Simulation summary

HSE06-D3(BJ)//r2SCAN+rVV10 predicts that the reaction [C6H5N]H* + HfCl4 → [C6H5N]HfCl3* + HCl at a full inhibitor layer of aniline (bound by aniline → C6H6N* + H*; 1.4 per nm²) on dried a-SiO2 with strained, exposed Si sites and 1.4 free OH/nm² (1.45 nm² supercell) (remark: not checked against measurements; one patch of a glass that a learned potential made; the slab has a lower form) has a reaction energy between isolated reactants and isolated products of 0.11 eV.

optB88-vdW//r2SCAN+rVV10 predicts that the reaction MoCl5 → MoCl4* + Cl* at a full inhibitor layer of aniline (bound by aniline → C6H6N* + ½ H2; 2.6 per nm²), less one molecule per cell, on bare molybdenum(110) (1.54 nm² supercell) (remark: not checked against measurements) has an energy of the adsorbed products relative to the separated reactants of -5.77 eV.

RPBE//rev-vdW-DF2 predicts that the reaction H2* → 2 H* on Ru(10-15) precovered with 2.4 (Cp) per nm² (1.69 nm² cell) (remark: not checked against measurements; the search may have missed a lower arrangement of the layer) has an energy change of the surface reaction, each species adsorbed on its own of -0.57 eV.